{"formula": "TaRe3S4Te4", "sg": "R3m", "case": "As substituting for S (next to 3 Re), 1 in 16", "xc": "mBEEF", "substitution energy [eV]": 0.85}